First-principles data

- yttrium tantalum nitride YTaN2 (space group Pnma): r2SCAN Y-4d N(EF) per eV per Y atom 0.059, Ta-5d N(EF) per eV per Ta atom 0.23, N-2p N(EF) per eV per N atom 0.042
- Cu2BaBSe4 (space group I-42m): r2SCAN reflectance at a wavelength of 450 nm 23 %, reflectance at a wavelength of 550 nm 18 %, reflectance at a wavelength of 633 nm 14 %, reflectance at a wavelength of 650 nm 14 %
- In2Po3 (space group Imm2): r2SCAN+rVV10 real part of the dielectric constant at a wavelength of 633 nm 13, imaginary permittivity ε″ at 633 nm 11
- Mg-Pd-Sn compound Mg2Pd2Sn (space group Immm): HSE06 computed bandgap 0.00 eV